{"formula": "S2Sc2Te", "sg": "Immm, No. 71", "xc": "HSE06+D3", "computed band gap [eV]": 1.37}
{"formula": "Co2Fe2Ge3Li2Ti3", "sg": "Imm2, No. 44", "xc": "HSE06", "computed band gap [eV]": 1.24}
{"formula": "O4Zr3", "sg": "I-4m2, No. 119", "xc": "r²SCAN", "computed band gap [eV]": 0.00}
{"formula": "AuCuGeTe4Zn", "sg": "I-4, No. 82", "xc": "HSE06+D3", "computed band gap [eV]": 0.73}
{"formula": "GeSe (germanium monoselenide)", "sg": "C2/m, No. 12", "xc": "r²SCAN+rVV10", "computed band gap [eV]": 0.00, "experiment": "GeSe (orthorhombic, Pnma): band gap 1.16 eV"}
{"formula": "EuTa2WS6", "sg": "Amm2", "xc": "HSE06", "computed band gap [eV]": 0.26}
{"formula": "IrRu2", "sg": "P63/mmc, No. 194", "xc": "GGA-PBEsol", "computed band gap [eV]": 0.00}
{"formula": "Mn3NbO8", "sg": "Immm, No. 71", "xc": "HSE06", "computed band gap [eV]": 1.20}
{"formula": "HfOs2Zr", "sg": "P4/mmm, No. 123", "xc": "r²SCAN", "computed band gap [eV]": 0.00}
{"formula": "As2I2SnZn2", "sg": "P-4m2, No. 115", "xc": "DD-r²SCANH with spin-orbit coupling", "computed band gap [eV]": 1.78}
{"formula": "AgCsCuTe4V", "sg": "Ama2, No. 40", "xc": "r²SCAN+rVV10", "computed band gap [eV]": 0.68}
{"formula": "Y2W3O12", "sg": "C2/c", "xc": "HSE06", "computed band gap [eV]": 5.24}